## amorphous In-Zn oxide (In:Zn = 5:1), O atom (bonded to 3 In and 1 Zn at 2.07 to 2.19 Å), defect-free, quenched sample 4
DFT (r2SCAN) results
remark: such values missed their lab check; a learned potential made the glass
¹⁷O QCC (C_Q): 1.88 MHz
asymmetry parameter η of the electric field gradient tensor: 0.72

## anatase TiO$_2$(001) hydroxylated to 4.7 terminal OH groups/nm², Cl atom (in Cl3Zr; bonded to Zr; accepting an H bond from O; one of 3 alike) of the adsorbed product of the step O-H* + ZrCl4 → O-ZrCl3* + HCl, coverage 0.78 per nm²
r²SCAN+rVV10 results
remark: the real surface's full reconstruction is left out; the product may have lower forms
length of the Cl–Zr bond: 2.44 Å
H-to-acceptor distance in the hydrogen bond received from oxygen: 2.27 Å
vertical offset Δz from the highest non-H atom of the pre-adsorption surface: 2.5 Å

## rhenium atom replacing tin in a free-standing 1T-SnS$_2$ monolayer
rev-vdW-DF2 results
remark: such values missed their lab check
(0/−1) acceptor level above the valence band: 1.19 eV
(0/−1) acceptor level below the conduction band: 0.29 eV
CTL (0/-1) w.r.t. vacuum: -5.76 eV
(−1/−2) double acceptor level above the valence band: 1.92 eV
(−1/−2) double acceptor level below the conduction band: -0.44 eV
CTL (-1/-2) w.r.t. vacuum: -5.02 eV

## hexagonal La2O3 (space group P-3m1), N on O's site next to interstitial H, charge -1, spin 1/2, on the O site with 6 La at a mean 2.73 Å, about C3v symmetry, nucleus: O with 4 La at 2.33 to 2.42 Å, 3.82 Å from the atom with the most spin, mean of 3 alike
r²SCAN on HSE06 geometries results
remark: this charge is never the stable one; in a test radical the isotropic part was over 25% off the all-electron value
isotropic part of the ¹⁷O hyperfine tensor: -2.03 MHz
uniaxial hyperfine constant b of the oxygen-17 nucleus (A∥ = a + 2b): -2.43 MHz

## prereaction complex for gas-phase formation of Al(CH$_3$CH$_2$O)F$_2$ and HF from AlF$_3$ and CH$_3$CH$_2$OH by protonolysis, singlet
r²SCAN-D4//ωB97X-D3(BJ) results
remark: not checked against measurements
ΔH_298 with respect to the isolated reactants: -151.1 kJ mol⁻¹

## amorphous In-Ga oxide (In:Ga = 1:5), Ga atom (bonded to 4 O; 3.82 Å from the defect) at an O vacancy holding one H (charge +1; as H on metal; the missing O was bonded to 3 Ga; nearest metals Ga at 1.7 Å, Ga at 2.1 Å, Ga at 2.2 Å, Ga at 3.4 Å and Ga at 3.6 Å)
HSE06 on r²SCAN geometries results
remark: such values missed their lab check; a learned potential made the glass; the structure isn't a minimum in HSE06
⁷¹Ga quadrupolar coupling constant C_Q: 25.6 MHz

## gaseous MoCp(CO), name: carbonyl(cyclopentadienyl)molybdenum
G0W0@ωB97X-D3(BJ)//ωB97X-D3(BJ) results
remark: not checked against measurements; a ground state's spin is unsure
binding energy of the occupied level numbered 13 from the HOMO, degenerate sets counted once: 14.0 eV
binding energy of the occupied level numbered 14 from the HOMO, degenerate sets counted once: 17.1 eV
binding energy of the occupied level numbered 15 from the HOMO, degenerate sets counted once: 17.7 eV
binding energy of the occupied level numbered 16 from the HOMO, degenerate sets counted once: 18.2 eV
binding energy of the occupied level numbered 17 from the HOMO, degenerate sets counted once: 22.7 eV
binding energy of the occupied level numbered 18 from the HOMO, degenerate sets counted once: 26.9 eV

## reaction MoF5(g) + 27/4 SiH2I2(g) → MoSi2(s) + 1/4 SiF4(g) + 4 SiFI3(g) + 1/2 SiHI3(g) + 13/2 H2(g)
r²SCAN+rVV10//rev-vdW-DF2 results
remark: this method missed its lab check, putting depositions too far uphill
reaction energy without zero-point or thermal corrections: -7.24 eV
ΔG at 200 °C with each gas at 1 bar: -8.50 eV
ΔG at 300 °C with each gas at 1 bar: -8.73 eV
ΔG at 400 °C with each gas at 1 bar: -8.97 eV

## HfF4(100), ligand transfer F* + SiCl4 → Cl* + SiFCl3, which hands Cl to a top Hf atom (originally bonded to 6 F; already with 2 Cl in place of as many F), 1.52 nm² cell
transition-state theory on r²SCAN+rVV10 results
remark: this method missed its lab check on barriers
log10 of the reaction rate per free site (s⁻¹) from the gas at 1 Torr and 150 °C: -11.5
log10 of the reaction rate per free site (s⁻¹) from the gas at 1 Torr and 250 °C: -9.3
log10 of the reaction rate per free site (s⁻¹) from the gas at 1 Torr and 350 °C: -7.7
log10(k/s⁻¹) from the adsorbed state at 150 °C: -4.4
log10(k/s⁻¹) from the adsorbed state at 250 °C: -1.5
log10(k/s⁻¹) from the adsorbed state at 350 °C: 0.5

## AlN(10$\bar{1}$0) clean surface, reaction H2 → H* + H* (dissociative adsorption), 0.93 nm² cell
r²SCAN+rVV10 results
difference in zero-point energy between the transition state and the adsorbed state: -0.01 eV
zero-point vibrational energy (ZPVE) correction to the TS energy, relative to the separated reactants: 0.13 eV
ΔZPE_ads before reaction: 0.13 eV
zero-point energy correction to the reaction energy from the separated reactants to the product: 0.20 eV

## (101) face of α-cristobalite (SiO$_2$) bearing 4.9 single silanols (≡Si–OH) per square nanometre, reaction O-SiH(NMe2)2* + H2O → O-Si(NMe2)2(OH)* + H2 (co-reactant's ligand exchange; following O-H* + SiH(NMe2)3 → O-SiH(NMe2)2* + HNMe2; the grafted Si is bonded to one O of the surface), 1.63 nm² cell
HSE06-D3(BJ)//r²SCAN+rVV10 with a CCSD(T) cluster correction results
remark: not checked against measurements; includes a rearrangement after desorption
ΔE for desorption of the volatile product: -0.40 eV

## rhombohedral BTO, Be atom occupying a Ba lattice site
DD-RSH-CAM results
remark: the carriers may be the host's own; a charge may not be stable
max. stable charge state q: 2 e